Calculated properties

Formula	Space group	Theory	Remark	Ga<sub>2</sub>PSb–Ga<sub>2</sub>PAs mixing energy (P-4m2 endmembers as reference) [meV atom⁻¹]
Ga6P3SbAs2	C2	PBE0	doubtful: it includes the strain energy of another functional's geometry	4.542